Computed values

With r2SCAN, we obtain for a titanium atom occupying a magnesium lattice site in magnesia (MgO) (Fm3̄m) (charge state +1, 1 unpaired electron) a nearest-neighbor Ti–O distance (2 O atoms) of 2.02 angstrom, a force constant k of the Ti–O stretch (2 nearest O atoms) of 4.4 eV/Å², an interatomic distance r(Ti–O) to the 3rd through 6th closest O atoms of 2.09 angstrom and a spring constant for stretching between titanium and the 3rd to 6th closest oxygen atoms of 4.5 eV/Å².